{"formula": "VW", "sg": "Pm-3m", "xc": "r2SCAN+rVV10", "N(E) within ~0.2 eV of E_F [states/eV per atom]": 0.808, "average v_F [10⁵ m/s]": 5.841}
{"formula": "MgCs2C2O6", "sg": "R-3m", "xc": "r2SCAN", "remark": "doubtful", "directional harmonic mean hole mass ⟨1/m_h*⟩⁻¹ [m_e]": 1.974}